Computed values

At the TM level, Ba3Ag2 [R-3, rhombohedral] shows a density of states N(E) averaged over approximately EF ± 0.4 eV of 1.043 states/eV per atom.

At the WC level, cadmium incorporated on the tin sublattice in Ta3Sn [Pm-3n, cubic] (25% Cd) shows a density of states N(E) averaged over approximately EF ± 0.4 eV of 1.127 states/eV per atom.

According to MS-B86bl, Ru2RhAl3 [P4/mmm, tetragonal] has a density of states N(E) averaged over approximately EF ± 0.4 eV of 0.567 states/eV per atom.

At the HSE06 level, scandium incorporated on the niobium sublattice (site 4 of 4) in Nb15Rh [Pm-3m, cubic] (1 in 30) shows a density of states N(E) averaged over approximately EF ± 0.4 eV of 0.955 states/eV per atom.

At the PBEsol level, a neutral barium self-interstitial in Ba4As [I4/m, tetragonal] (25-atom cell) shows a density of states N(E) averaged over approximately EF ± 0.4 eV of 1.111 states/eV per atom.

According to GAM, SrCa2Pt8Pd [C2/m, monoclinic] has a density of states N(E) averaged over approximately EF ± 0.4 eV of 0.628 states/eV per atom.

According to r²SCAN, hafnium incorporated on the niobium sublattice in TiNbAl2 [P4/mmm, tetragonal] (1 in 8) has a density of states N(E) averaged over approximately EF ± 0.4 eV of 0.582 states/eV per atom.

At the r²SCAN level, the neutral vanadium vacancy in VMnGa [I4mm, tetragonal] (27-atom cell) shows a density of states N(E) averaged over approximately EF ± 0.4 eV of 0.687 states/eV per atom.

At the optB88-vdW level, bromine incorporated on the selenium sublattice (site 1 of 3) in ordered Hf0.5Zr0.5Se1.5Te0.5 [P-3m1, trigonal] (1 in 18) shows a density of states N(E) averaged over approximately EF ± 0.4 eV of 0.293 states/eV per atom.

At the r²SCAN level, the neutral copper vacancy in Cu2MnGaSe4 [I-42m, tetragonal] (32-atom cell) shows a density of states N(E) averaged over approximately EF ± 0.4 eV of 0.384 states/eV per atom, a spin polarisation near the Fermi level of 69.25 %, a total magnetic moment per cell of 15 μ_B and a largest local spin magnetic moment μ_spin of 4.070 μ_B.

According to HSE06, O substituting for B in FeNiB [Pnma] (1 in 8) has a density of states N(E) averaged over approximately EF ± 0.4 eV of 0.200 states/eV per atom, a spin polarisation near the Fermi level of -15.35 %, a total magnetic moment per cell of 26.26 μ_B and a largest local spin magnetic moment μ_spin of 3.257 μ_B.

At the HISS level, silver incorporated on the palladium sublattice (site 3 of 3) in Pd5In6 [C2/m, monoclinic] (1 in 15) shows a density of states N(E) averaged over approximately EF ± 0.4 eV of 0.250 states/eV per atom.

According to LAK, Pt5Ag3 [Cmmm, orthorhombic] has a density of states N(E) averaged over approximately EF ± 0.4 eV of 0.732 states/eV per atom.

According to N12, neutral tin on the zirconium site (next to 3 C) in Zr4Sn2CN [P-3m1, trigonal] (32-atom cell) has a density of states N(E) averaged over approximately EF ± 0.4 eV of 0.436 states/eV per atom.

According to r²SCAN+rVV10, Ti3Mo2Al [P4/mmm, tetragonal] has a density of states N(E) averaged over approximately EF ± 0.4 eV of 0.967 states/eV per atom.

According to r²SCAN, CoNi3B4 [Pm, monoclinic] has a density of states N(E) averaged over approximately EF ± 0.4 eV of 0.449 states/eV per atom, a GH of 127.9 GPa, an E_VRH of 334.0 GPa, a mixing enthalpy with respect to Pnma CoB and Pnma NiB of 6.277 meV per atom, a Poisson's ratio νH in the Hill approximation of 0.306 and a longitudinal acoustic velocity (polycrystalline average) of 7.875 km/s.